Within rev-vdW-DF2, the sublimation 1/2 Ga2(C5H4N)2(Me)4(s) → GaC7H10N(g) (C5H4N has SMILES [c-]1ccccn1) (molecular crystal, space group C2/c, 4 formula units per primitive cell, an ordered model of a disordered crystal) (remark: this method missed its lab check on differences between like compounds; this functional's sublimation energies depend on the pseudopotentials) is found to have a static energy of sublimation ΔE_sub, phonons and molecular vibrations excluded of 164.1 kJ/mol and an enthalpy change on sublimation at 298 K of 156.0 kJ/mol.
solid Y(C17H29)2(BH4) (C17H29 has SMILES CC(C)(C)c1cc(C(C)(C)C)[c-](C(C)(C)C)c1) (molecular crystal, SG C2/c, 2 f.u./primitive cell, hypothetical packing modeled on the Tm analog) was studied in rev-vdW-DF2 (remark: this method missed its lab check on differences between like compounds; this functional's sublimation energies depend on the pseudopotentials), where its static energy of sublimation ΔE_sub, phonons and molecular vibrations excluded equals 166.1 kJ/mol, its enthalpy of sublimation at 298 K, estimated as the static sublimation energy minus 2RT equals 161.2 kJ/mol, its energy cost of breaking up the lattice into free molecules without geometry relaxation equals 173.6 kJ/mol and its molecular relaxation energy (gas-phase minimum minus isolated molecule at its crystal geometry) equals -7.5 kJ/mol.
Within PBE0-D4//rev-vdW-DF2, the sublimation 1/4 Li4(C4F9O)4(s) → LiC4F9O(g) (C4F9O has SMILES [O-]C(C(F)(F)F)(C(F)(F)F)C(F)(F)F) (P21/c molecular crystal with 4 formula units in the primitive unit cell) (remark: the same calculation in rev-vdW-DF2 missed its lab check on differences between like compounds; the molecule's bonding changes as it leaves the crystal) is found to have a static energy of sublimation ΔE_sub, phonons and molecular vibrations excluded of 187.6 kJ/mol and an enthalpy of sublimation at 298 K, estimated as the static sublimation energy minus 2RT of 182.7 kJ/mol.
Within PBE0-D4//rev-vdW-DF2, solid C12H36AsClN2Si4 (SMILES C[Si](C)(C)N([As](Cl)N([Si](C)(C)C)[Si](C)(C)C)[Si](C)(C)C) (molecular crystal, space group 61 (Pbca), unit cell of 8 formula units) (remark: the same calculation in rev-vdW-DF2 missed its lab check on differences between like compounds) is found to have a static energy of sublimation ΔE_sub, phonons and molecular vibrations excluded of 105.2 kJ/mol, an enthalpy of sublimation at 298 K, estimated as the static sublimation energy minus 2RT of 100.3 kJ/mol and a ΔE_disp (D4 part of the static sublimation energy) of 126.8 kJ/mol.
the reaction 2 CdBr₂(s) = Cd₂Br₄(g) (2-formula-unit primitive cell of the layered P63mc crystal) was studied in r²SCAN-D4//rev-vdW-DF2 (remark: the same calculation in rev-vdW-DF2 missed its lab check on differences between like compounds), where its static energy of sublimation ΔE_sub, phonons and molecular vibrations excluded equals 244.6 kJ/mol and its enthalpy change on sublimation at 298 K equals 239.9 kJ/mol.
Within r²SCAN+rVV10//rev-vdW-DF2, solid Cu(C14H20O2)2 (C14H20O2 has SMILES CC(C)(C)C1=CC=C(C(C)(C)C)C(=O)C1=O) (P21/c molecular crystal with 2 formula units in the primitive unit cell) (remark: the same calculation in rev-vdW-DF2 missed its lab check on differences between like compounds) is found to have a static energy of sublimation ΔE_sub, phonons and molecular vibrations excluded of 173.9 kJ/mol and an enthalpy of sublimation at 298 K, estimated as the static sublimation energy minus 2RT of 169.0 kJ/mol.
Within PBE0-D4//rev-vdW-DF2, solid Fe(C8H13O3)3 (C8H13O3 has SMILES CC([O-])=CC(=O)OC(C)(C)C) (molecular crystal, space group P21/c, 4 formula units per primitive cell) (remark: the same calculation in rev-vdW-DF2 missed its lab check on differences between like compounds) is found to have a static energy of sublimation ΔE_sub, phonons and molecular vibrations excluded of 137.7 kJ/mol, an enthalpy of sublimation at 298 K, estimated as the static sublimation energy minus 2RT of 132.7 kJ/mol and a ΔE_disp (D4 part of the static sublimation energy) of 163.6 kJ/mol.
solid Zr(C11H19O4)2(NMe2)2 (C11H19O4 has SMILES CC(C)(C)OC(=O)C=C([O-])OC(C)(C)C) (molecular crystal, space group P-1, 4 formula units per primitive cell, hypothetical packing copied from the Ti analogue) was studied in rev-vdW-DF2 (remark: this method missed its lab check on differences between like compounds; this functional's sublimation energies depend on the pseudopotentials), where its static energy of sublimation ΔE_sub, phonons and molecular vibrations excluded equals 142.8 kJ/mol, its enthalpy of sublimation at 298 K, estimated as the static sublimation energy minus 2RT equals 137.8 kJ/mol, its energy cost of breaking up the lattice into free molecules without geometry relaxation equals 149.7 kJ/mol and its molecular relaxation energy (gas-phase minimum minus isolated molecule at its crystal geometry) equals -7.0 kJ/mol.
Within r²SCAN+rVV10//rev-vdW-DF2, the sublimation 1/2 In2(C12H27O4Si)2(Me)4(s) → InC14H33O4Si(g) (C12H27O4Si has SMILES CC(C)(C)O[Si]([O-])(OC(C)(C)C)OC(C)(C)C) (molecular crystal, space group Pnn2, 2 formula units per primitive cell, hypothetical packing copied from the Al analogue) (remark: the same calculation in rev-vdW-DF2 missed its lab check on differences between like compounds; the real compound may be bridged, and far less volatile) is found to have a static energy of sublimation ΔE_sub, phonons and molecular vibrations excluded of 171.7 kJ/mol and an enthalpy of sublimation at 298 K, estimated as the static sublimation energy minus 2RT of 166.8 kJ/mol.
the sublimation 1/2 Al2(C8H18As)2(Et)4(s) → AlAsC12H28(g) (C8H18As has SMILES CC(C)(C)[As-]C(C)(C)C) (molecular crystal, SG P2/c, 2 f.u./primitive cell, hypothetical packing modeled on the In analog) was studied in rev-vdW-DF2 (remark: this method missed its lab check on differences between like compounds; this functional's sublimation energies depend on the pseudopotentials), where its static energy of sublimation ΔE_sub, phonons and molecular vibrations excluded equals 181.2 kJ/mol and its enthalpy of sublimation at 298 K, estimated as the static sublimation energy minus 2RT equals 176.2 kJ/mol.
the sublimation 1/3 Au3(C5HF6N2)3(s) → AuC5F6HN2(g) (C5HF6N2 has SMILES FC(F)(F)c1cc(C(F)(F)F)[n-]n1) (molecular crystal, space group P-1, 2 formula units per primitive cell) was studied in r²SCAN-D4//rev-vdW-DF2 (remark: the same calculation in rev-vdW-DF2 missed its lab check on differences between like compounds), where its static energy of sublimation ΔE_sub, phonons and molecular vibrations excluded equals 327.6 kJ/mol and its enthalpy of sublimation at 298 K, estimated as the static sublimation energy minus 2RT equals 322.6 kJ/mol.
the sublimation Ga2(tBu)4(CH5N2)2(s) → Ga2(tBu)4(CH5N2)2(g) (CH5N2 has SMILES C[N-]N) (molecular crystal, P21/c, Z = 2 per primitive cell, hypothetical packing taken from the Al analogue, ordered model of a disordered structure) was studied in r²SCAN+rVV10//rev-vdW-DF2 (remark: the same calculation in rev-vdW-DF2 missed its lab check on differences between like compounds), where its static energy of sublimation ΔE_sub, phonons and molecular vibrations excluded equals 136.5 kJ/mol and its enthalpy change on sublimation at 298 K equals 134.1 kJ/mol.